First-principles data

Q: What does r2SCAN give for IrRhScSi2 in I-4m2, tetragonal?
A: The dimensionless electron–phonon coupling (EPC) strength λ is 0.35, the relative contribution of the three lowest phonon branches to λ is 32 %, the superconducting Tc is 0.11 K, the anisotropic superconducting transition temperature is 0.17 K, the superconducting transition temperature from the McMillan formula is 0.12 K and the critical temperature Tc estimated with the Allen–Dynes equation is 0.12 K.

Task: estimate the r2SCAN result for PdIn in Pm-3m.
Answer: dimensionless electron–phonon coupling (EPC) strength λ 0.49, relative contribution of the three lowest phonon branches to λ 83 %, superconducting Tc 0.55 K, anisotropic superconducting transition temperature 0.82 K, superconducting transition temperature from the McMillan formula 0.63 K and critical temperature Tc estimated with the Allen–Dynes equation 0.64 K
Measurements on PdIn (Pm-3m) find a superconducting temperature of 0.7 K (B2).

Task: estimate the r2SCAN result for NiIn2 in Fm-3m.
Answer: dimensionless electron–phonon coupling (EPC) strength λ 0.27, relative contribution of the three lowest phonon branches to λ 38 %, superconducting Tc 0.00 K, anisotropic superconducting transition temperature 0.00 K, phonon-enhanced Sommerfeld coefficient 3.9 mJ/(K² mol of formula units) and Fermi-level density of states g(EF) summed over spin 0.43 per eV per atom

Task: estimate the PBEsol + spin-orbit coupling result for InPtLu in P-62m, hexagonal.
Answer: dimensionless electron–phonon coupling (EPC) strength λ 0.47, relative contribution of the three lowest phonon branches to λ 25 %, superconducting Tc 0.52 K, anisotropic superconducting transition temperature 0.58 K, superconducting transition temperature from the McMillan formula 0.60 K and critical temperature Tc estimated with the Allen–Dynes equation 0.62 K